Simulation summary

Q: What does PBEsol give for ordered Cs₀.₂₅Na₀.₇₅F in Pm3̄m, cubic (remark: doubtful: the cell and its end members may not have kept one structure)?
A: The energy of mixing from CsF and NaF in the Fm-3m structure is 240.0 meV/atom.